Simulation summary

| compound | symmetry | system | method | remark | result |
|---|---|---|---|---|---|
| CaPdTe | F-43m, cubic | - | GW (G0W0@r2SCAN) | - | calculated band gap 0.50 eV |
| NaAlHf2O6 | R3, rhombohedral | - | HISS+SOC | - | bulk modulus 174 GPa |
| KNaLiP | R3m, rhombohedral | - | PBEsol | - | formation energy -0.38 eV per atom |
| SrMgAu2Al2 | P-3m1, trigonal | - | HSEsol+SOC | - | density of states within about 0.2 eV of the Fermi level 0.299 states/eV per atom |
| CaAgRhH6 | F-43m, cubic | -0.75% axial strain in the [001] direction | PET-OMat-S (machine-learned potential) | - | volume 9.7 Å³ per atom |
| AlBiSe | P21/m | -1.2% uniaxial strain along [010] | LDA | without LO-TO splitting | highest zone-center phonon 391 cm⁻¹ |
| Cu6MgAl | Fm-3m, cubic | at the lattice parameters of Pt6MgAl | PET-OMat-S (machine-learned potential) | without LO-TO splitting | highest zone-center phonon 238 cm⁻¹ |
| Nb2W2CN | I-4m2, tetragonal | - | SevenNet-l3i5 (machine-learned potential) | - | bulk modulus 196 GPa |
| Bi3SbSe6 | R3m, rhombohedral | - | r2SCAN+D3(BJ) | without LO-TO splitting | highest zone-center phonon 197 cm⁻¹ |
| W2RhAl | I4/mmm, tetragonal | at the lattice parameters of W2RhCo | HSE06 | - | density of states within about 0.2 eV of the Fermi level 0.524 states/eV per atom; mean Fermi velocity 5.415 10⁵ m/s |
| HfMn2Cu2Zn | Imm2, orthorhombic | - | r²SCAN | doubtful: a missing or small moment may come from starting with too little spin, or none | formation energy 0.15 eV per atom |
| In2Ga3P3As2 | R3m | +1.5% biaxial strain in the (11-20) plane | HSE03 | - | volume 24.1 Å³ per atom |